Computed values

Crystal	Symmetry	System	Theory	Remark	Result
TiPd6In	P4/mmm	Nb substituting for Ti, 1 in 4	DFT-PBEsol	-	substitution energy 0.55 eV
Rh7Ni	Fm-3m	neutral Ni vacancy, 32-atom cell, Ni-rich	DFT-HSE06	doubtful: it includes the strain energy of another functional's geometry	defect formation energy 2.06 eV